DFT results

At the HSE06-D3(BJ)//r²SCAN+rVV10 level, the reaction Ni* + F* + H(Me2amd)(g) → Ni(Me2amd)* + HF(g) (Me2amd = N,N'-dimethylacetamidinate) at a top Ni atom (originally bonded to 5 F) on NiF2(110) (1.20 nm² cell) (remark: not checked against measurements) shows a reaction energy of the ligand's uptake of -0.74 eV.
According to ωB97M-V/SMD//B3LYP-D4, the first transition state in the aqueous oxidation of the Si-Si bond of SiH(OH)-SiH2 in the ring SiH(OH)(SiH2)5 (a cluster model of amorphous silicon) by HO2⁻ (3 further explicit waters, etchant at 1 mol/L, multistep oxidation; at this point: Si-O forms) has a Si-Si Wiberg bond order (bond to the leaving group) of 0.94, an intrinsic atomic orbital charge on the central Si of 0.72 e, an intrinsic atomic orbital charge on the leaving Si of 0.16 e and a Si-O Wiberg bond order (forming bond) of 0.13.
At the DFT (r2SCAN) level, the Zn interstitial in W (Pm-3n) shows a Bader charge of Zn of -0.63 e, a magnetic moment of Zn of 0 μB, a relaxation volume of 17.5 Å³ and a shortest Zn-W distance of 2.27 Å.
According to r²SCAN + one-dimensional multiphonon theory with HSE06 coupling, Pd on Ga's site in beta-Ga2O3 (C2/m) (on the Ga site with 6 O neighbours at a mean 2.00 Å, net spin 1 μB at charge 0 and 2 μB at charge -1) (remark: the host also self-traps holes; from an extrapolated curve; other routes probably dominate; such values missed their lab check badly, and real capture can be far faster) has a direct multiphonon capture cross-section at 300 K (hole capture at charge -1) of 6.2e-19 cm².
According to PBEsol ΔSCF on r²SCAN+rVV10 geometries, a C atom (in C8H26HfN4; bonded to 3 H and N; C-N 1.46 Å) of reacted Hf(NMe2)4 (turned into C8H26HfN4 (with H2 from the slab, on O)) on amorphous Ta2O5 bearing 4.7 OH groups per square nanometer (coverage 0.79 × 10¹⁴ cm⁻²) (remark: its lab check passed, but had no case like this; one small patch, and a learned potential made the glass; the surface is metastable, as it has a lower form; other products may be lower) has a core-level C 1s binding energy (from the vacuum level of the adsorbate-free surface, calibrated to one measured line) of 289.73 eV.
According to optB88-vdW//rev-vdW-DF2, the reaction SiHCl3* → SiHCl2* + Cl* on Si-terminated MnP-type RhSi(011) (axes b < a < c) precovered with 7.6 Cl per nm² (slab cell with a surface area of 1.58 nm²) (remark: the same calculation in rev-vdW-DF2 missed its lab check on clean surfaces' barriers; the layer rearranges into a higher form than its reference, and a lower one may exist; the clean surface's value is doubtful; it binds differently on the clean surface) has an energy of the transition state less that on the clean surface, both relative to the gas of 2.09 eV.
At the DFT (r2SCAN) level, Au_Mo substitutional defect in amorphous MoN (averaged over sites) (remark: not checked against measurements; a learned potential made the glass; other atoms move most in some hops; some hops end in hardly any well; sites were chosen for an easy hop of the host's atom) shows a barrier to hop into a neighbouring Mo vacancy of 0.43 eV.
At the optB88-vdW//rev-vdW-DF2 level, the reaction (CH3)2NNH2* → N(CH3)2* + NH2* on Ir(111) precovered with 1.9 hfac per nm² (1.61 nm² cell, hfac: hexafluoroacetylacetonate) (remark: the same calculation in rev-vdW-DF2 missed its lab check on clean surfaces' barriers; any barrier to entering the layer is left out) shows an energy of the transition state relative to the gas-phase reactant of -2.02 eV.
According to DFT (PBEsol), the band of the Si-N stretch of NH2 bonded to Hf and Si (mixed with the Si-N stretch of NH bonded to Hf and Si; symmetric Si-N stretch of N bonded to Hf and two Si; the higher in wavenumber of 2 such; 2 modes per cell) at the reacting site after the step N-H* + N-HfCl3* → (N)2HfCl2* + HCl (earlier: HfCl4 binds at N-H and loses Cl as HCl) on β-Si3N4(0001) with NH2 and NH coverages of 6.0 and 6.0 nm⁻² (1.5 nm² per periodic cell) (remark: not checked against measurements; another conformer than in r2SCAN+rVV10; the product may have lower forms; rough, from few k-points) has an infrared intensity (per cell, summed over both in-plane directions) of 660 km/mol.
At the ωB97M-V//r²SCAN+rVV10 level, the reaction CH3* + H* → CH2* + H2(g) (elimination from an adsorbed fragment; the group's H leaves with the other site's H) at two neighbouring top atoms (In-CH3 and In-H) on (0001) surface of InN, hydrogen-terminated away from the reaction site (H coverage of 3/4 monolayer, surface supercell of 1.30 nm²) (remark: not checked against measurements) shows an activation barrier of 2.49 eV and a reverse barrier (from the adsorbed products) of 0.90 eV.
At the DFT (r2SCAN) level, a complex of N-site As and Ga-site B in wurtzite GaN (P6_3mc) (charge +2, C1 symmetry, atom: the defect's B, with 3 N and 1 As as neighbours) shows a single-atom (Einstein) wavenumber (stiffest axis, with all other atoms held) of 785 cm-1, a single-atom (Einstein) wavenumber (middle axis, with all other atoms held) of 781 cm-1 and a single-atom (Einstein) wavenumber (softest axis, with all other atoms held) of 563 cm-1.
According to harmonic transition-state theory on RPBE//rev-vdW-DF2, the reaction Ru(dmbd)(CO)3* → Ru(dmbd)(CO)2* + CO* on Al-terminated RuAl(100) precovered with 1.9 CH3CH(CH2)CH3 per nm² (1.61 nm² cell, dmbd: 2,3-dimethylbutadiene) (remark: the saddle has no imaginary mode on a rigid slab; any barrier to entering the layer is left out; may be too fast, as any rise to the separated fragments isn't counted) has a log10 of the reaction probability per collision from the gas (300 °C, if the layer doesn't block it) of -17.3.
At the r²SCAN+rVV10 with HSE06 band edges level, Pb on Al's site in Al4Sb3As (P-43m) (an ordered alloy) (remark: this method missed its lab check) shows a highest stable charge of 1 e.
According to DFT (LDA), Se-Ga-Ga-Te-Te-Ga-Ga-Se (bottom to top) Ga2SeTe bilayer of GaSe-type layers in AbbA BaaB stacking (site order: bottom to top, uppercase = anion) (remark: not checked against measurements) has a valence band maximum relative to the vacuum above of -5.453 eV and a conduction band minimum relative to the vacuum above of -4.444 eV.
According to rev-vdW-DF2//r²SCAN+rVV10, the reaction Zr(CH3COO)2* + F* + CH3COOH(g) → Zr(CH3COO)3* + HF(g) at a top Zr atom (originally bonded to 6 F) on β-ZrF4 (100) surface (1.54 nm² slab cell) (remark: not checked against measurements) has a reaction energy of the ligand's uptake of -0.19 eV.
At the optB88-vdW on rev-vdW-DF2 geometries level, an ordered monolayer of the alkyne C20H38 (R-C≡CH → RCC* + ½ H2, R = octadecyl) on clean Al(111) (4.15 molecules per square nanometre, with 2 in the computational cell) (remark: not checked against measurements; noisy by about 0.05 eV) shows a work function of the uncoated surface of 4.21 eV.